r²SCAN+U run on SnTaV2O8 (Cmmm) finished: number of 3d electrons per vanadium atom in filled states = 3.0, V 3d-band center vs. EF (occupied states) = -3.15 eV, number of 2p electrons per oxygen atom in filled states = 5.0, O 2p-band center vs. EF (occupied states) = -4.45 eV
r²SCAN run on LaYPd4 (F-43m) finished: number of 4d electrons per palladium atom in filled states = 9.3, Pd 4d-band center vs. EF (occupied states) = -3.26 eV
r²SCAN run on Ba3Ga3Si2 (Cmcm) finished: number of 3p electrons per silicon atom in filled states = 3.4, Si 3p-band center vs. EF (occupied states) = -2.50 eV
r²SCAN run on CsY(CO3)2 (C2/c) finished: number of 5p electrons per cesium atom in filled states = 6.0, barycentre of the filled part of the Cs 5p band referenced to the valence band edge Ev = -6.04 eV, number of 4d electrons per yttrium atom in filled states = 1.1, barycentre of the filled part of the Y 4d band referenced to the valence band edge Ev = -3.93 eV, number of 2p electrons per carbon atom in filled states = 1.4, barycentre of the filled part of the C 2p band referenced to the valence band edge Ev = -5.92 eV
r²SCAN run on Sr2Pt2Ga (Immm) finished: number of 5d electrons per platinum atom in filled states = 9.3, Pt 5d-band center vs. EF (occupied states) = -3.17 eV, number of 4s electrons per gallium atom in filled states = 1.5, Ga 4s-band center vs. EF (occupied states) = -6.46 eV, number of 4p electrons per gallium atom in filled states = 2.6, Ga 4p-band center vs. EF (occupied states) = -2.81 eV
r²SCAN run on 6H-Ba3EuRu2O9 finished: number of 4d electrons per ruthenium atom in filled states = 5.6, Ru 4d-band center vs. EF (occupied states) = -4.84 eV, number of 2p electrons per oxygen atom in filled states = 4.9, O 2p-band center vs. EF (occupied states) = -3.78 eV
r²SCAN run on PtCuAg2 (Pmm2) finished: number of 5d electrons per platinum atom in filled states = 9.3, Pt 5d-band center vs. EF (occupied states) = -2.59 eV, number of 3d electrons per copper atom in filled states = 9.8, Cu 3d-band center vs. EF (occupied states) = -2.25 eV, number of 4d electrons per silver atom in filled states = 9.8, Ag 4d-band center vs. EF (occupied states) = -4.68 eV
r²SCAN+rVV10 run on BaSrAs2 (P-62m) finished: number of 5p electrons per barium atom in filled states = 6.0, barycentre of the filled part of the Ba 5p band referenced to the valence band edge Ev = -13.21 eV, number of 4s electrons per arsenic atom in filled states = 1.8, barycentre of the filled part of the As 4s band referenced to the valence band edge Ev = -9.78 eV, number of 4p electrons per arsenic atom in filled states = 4.5, barycentre of the filled part of the As 4p band referenced to the valence band edge Ev = -1.73 eV
r²SCAN+U run on Li2FeTeO6 (P1) finished: number of 2p electrons per oxygen atom in filled states = 5.1, barycentre of the filled part of the O 2p band referenced to the valence band edge Ev = -2.34 eV
r²SCAN run on NdIrIn2 (Cmcm) finished: number of 5d electrons per neodymium atom in filled states = 2.1, Nd 5d-band center vs. EF (occupied states) = -2.59 eV, number of 5d electrons per iridium atom in filled states = 8.1, Ir 5d-band center vs. EF (occupied states) = -2.39 eV, number of 5s electrons per indium atom in filled states = 1.1, In 5s-band center vs. EF (occupied states) = -6.09 eV
r²SCAN run on Rb3K2TlF6 (C2/m) finished: number of 6p electrons per thallium atom in filled states = 0.5, barycentre of the filled part of the Tl 6p band referenced to the valence band edge Ev = -2.46 eV, number of 2p electrons per fluorine atom in filled states = 5.8, barycentre of the filled part of the F 2p band referenced to the valence band edge Ev = -1.88 eV
r²SCAN run on SrAlGeF (P4/nmm) finished: number of 3p electrons per aluminum atom in filled states = 1.9, Al 3p-band center vs. EF (occupied states) = -4.95 eV, number of 4s electrons per germanium atom in filled states = 1.4, Ge 4s-band center vs. EF (occupied states) = -8.08 eV, number of 4p electrons per germanium atom in filled states = 3.5, Ge 4p-band center vs. EF (occupied states) = -2.52 eV
r²SCAN run on Ca2Rh4InSn3 (P-4m2) finished: number of 4d electrons per rhodium atom in filled states = 8.6, Rh 4d-band center vs. EF (occupied states) = -2.36 eV, number of 5s electrons per indium atom in filled states = 1.2, In 5s-band center vs. EF (occupied states) = -5.99 eV, number of 5p electrons per indium atom in filled states = 2.1, In 5p-band center vs. EF (occupied states) = -3.30 eV
r²SCAN+U+rVV10 run on TlAgMnBr5 (C2/c) finished: number of 6s electrons per thallium atom in filled states = 2.0, Tl 6s-band center vs. EF (occupied states) = -3.48 eV, number of 6p electrons per thallium atom in filled states = 0.8, number of 4d electrons per silver atom in filled states = 9.7, Ag 4d-band center vs. EF (occupied states) = -2.82 eV, number of 3d electrons per manganese atom in filled states = 5.2
r²SCAN run on Ta3V3Sb2 (R32) finished: number of 5p electrons per antimony atom in filled states = 3.5, Sb 5p-band center vs. EF (occupied states) = -4.60 eV
r²SCAN+rVV10 run on AgInSnSe4 (Imma) finished: number of 4d electrons per silver atom in filled states = 9.8, barycentre of the filled part of the Ag 4d band referenced to the valence band edge Ev = -3.21 eV, number of 5s electrons per indium atom in filled states = 1.0, barycentre of the filled part of the In 5s band referenced to the valence band edge Ev = -5.84 eV, number of 5p electrons per indium atom in filled states = 1.6, number of 5s electrons per tin atom in filled states = 1.3
r²SCAN+rVV10 run on arsenic dioxide (AsO2) (P21/m) finished: number of 4s electrons per arsenic atom in filled states = 1.0, barycentre of the filled part of the As 4s band referenced to the valence band edge Ev = -7.58 eV, number of 4p electrons per arsenic atom in filled states = 1.4, barycentre of the filled part of the As 4p band referenced to the valence band edge Ev = -4.80 eV, number of 2p electrons per oxygen atom in filled states = 4.9, barycentre of the filled part of the O 2p band referenced to the valence band edge Ev = -3.11 eV
r²SCAN run on FrGd2F7 (Cmmm) finished: number of 5d electrons per gadolinium atom in filled states = 0.9, barycentre of the filled part of the Gd 5d band referenced to the valence band edge Ev = -2.23 eV, number of 4f electrons per gadolinium atom in filled states = 7.1, barycentre of the filled part of the Gd 4f band referenced to the valence band edge Ev = -0.66 eV, number of 2p electrons per fluorine atom in filled states = 5.6, barycentre of the filled part of the F 2p band referenced to the valence band edge Ev = -1.49 eV
r²SCAN run on SrZn2In2 (I4/mmm) finished: number of 3d electrons per zinc atom in filled states = 10, Zn 3d-band center vs. EF (occupied states) = -7.45 eV, number of 5s electrons per indium atom in filled states = 1.4, In 5s-band center vs. EF (occupied states) = -5.45 eV, number of 5p electrons per indium atom in filled states = 2.8, In 5p-band center vs. EF (occupied states) = -2.69 eV
r²SCAN run on Sr2LaCu3O7 (Pmmm) finished: number of 5d electrons per lanthanum atom in filled states = 1.2, La 5d-band center vs. EF (occupied states) = -3.54 eV, number of 4f electrons per lanthanum atom in filled states = 0.3, La 4f-band center vs. EF (occupied states) = -2.26 eV, number of 3d electrons per copper atom in filled states = 9.2, Cu 3d-band center vs. EF (occupied states) = -2.87 eV
r²SCAN run on MnNi15Ge4 (P4/mmm) finished: number of 3d electrons per manganese atom in filled states = 5.7, Mn 3d-band center vs. EF (occupied states) = -2.64 eV, number of 3d electrons per nickel atom in filled states = 8.9, Ni 3d-band center vs. EF (occupied states) = -2.09 eV, number of 4s electrons per germanium atom in filled states = 1.5, Ge 4s-band center vs. EF (occupied states) = -9.82 eV
r²SCAN run on Sr2Ga5Ge (Cmcm) finished: number of 4s electrons per gallium atom in filled states = 1.1, Ga 4s-band center vs. EF (occupied states) = -6.68 eV, number of 4p electrons per gallium atom in filled states = 2.3, Ga 4p-band center vs. EF (occupied states) = -3.28 eV, number of 4s electrons per germanium atom in filled states = 1.4, Ge 4s-band center vs. EF (occupied states) = -8.72 eV
r²SCAN+rVV10 run on Cs6IBr5 (C2/m) finished: number of 5p electrons per cesium atom in filled states = 6.0, barycentre of the filled part of the Cs 5p band referenced to the valence band edge Ev = -6.54 eV, number of 5p electrons per iodine atom in filled states = 5.8, barycentre of the filled part of the I 5p band referenced to the valence band edge Ev = -0.10 eV, number of 4p electrons per bromine atom in filled states = 5.8, barycentre of the filled part of the Br 4p band referenced to the valence band edge Ev = -0.54 eV
r²SCAN run on Ta3W3Mo2 (Immm) finished: number of 5d electrons per tantalum atom in filled states = 4.0, Ta 5d-band center vs. EF (occupied states) = -2.27 eV, number of 5d electrons per tungsten atom in filled states = 5.0, W 5d-band center vs. EF (occupied states) = -2.21 eV, number of 4d electrons per molybdenum atom in filled states = 5.2, Mo 4d-band center vs. EF (occupied states) = -2.43 eV
r²SCAN run on Ba3Ga2Al3 (P63/mmc) finished: number of 5p electrons per barium atom in filled states = 5.9, Ba 5p-band center vs. EF (occupied states) = -13.94 eV, number of 4s electrons per gallium atom in filled states = 1.4, Ga 4s-band center vs. EF (occupied states) = -5.57 eV, number of 4p electrons per gallium atom in filled states = 2.8, Ga 4p-band center vs. EF (occupied states) = -1.68 eV
r²SCAN+rVV10 run on Ba2Cu2PuSe5 (C2/m) finished: number of 5p electrons per barium atom in filled states = 6.0, barycentre of the filled part of the Ba 5p band referenced to the valence band edge Ev = -12.97 eV, number of 3d electrons per copper atom in filled states = 9.7, barycentre of the filled part of the Cu 3d band referenced to the valence band edge Ev = -2.17 eV, number of 6d electrons per plutonium atom in filled states = 2.5, number of 5f electrons per plutonium atom in filled states = 5.2
r²SCAN run on Rb2Pa(PO4)2 (P-3) finished: number of 3p electrons per phosphorus atom in filled states = 1.0, barycentre of the filled part of the P 3p band referenced to the valence band edge Ev = -8.03 eV, number of 2p electrons per oxygen atom in filled states = 4.9, barycentre of the filled part of the O 2p band referenced to the valence band edge Ev = -5.76 eV
r²SCAN run on Sr2Ni2Ir (C2/c) finished: number of 3d electrons per nickel atom in filled states = 9.0, Ni 3d-band center vs. EF (occupied states) = -1.66 eV, number of 5d electrons per iridium atom in filled states = 8.4, Ir 5d-band center vs. EF (occupied states) = -2.62 eV
r²SCAN run on MgHf2Pd2 (P4/mbm) finished: number of 5d electrons per hafnium atom in filled states = 3.1, Hf 5d-band center vs. EF (occupied states) = -2.30 eV, number of 4d electrons per palladium atom in filled states = 9.2, Pd 4d-band center vs. EF (occupied states) = -4.05 eV
r²SCAN run on Li2Mg3Cl8 (C2/m) finished: number of 3p electrons per chlorine atom in filled states = 5.8, barycentre of the filled part of the Cl 3p band referenced to the valence band edge Ev = -1.43 eV
r²SCAN run on HfZrTiNi2Pd2As4 (Pm) finished: number of 4p electrons per arsenic atom in filled states = 3.8, As 4p-band center vs. EF (occupied states) = -4.37 eV
r²SCAN run on LaHfNi2Al4 (Amm2) finished: number of 5d electrons per lanthanum atom in filled states = 2.6, La 5d-band center vs. EF (occupied states) = -2.52 eV, number of 4f electrons per lanthanum atom in filled states = 0.2, La 4f-band center vs. EF (occupied states) = -1.80 eV, number of 5d electrons per hafnium atom in filled states = 3.0, Hf 5d-band center vs. EF (occupied states) = -2.14 eV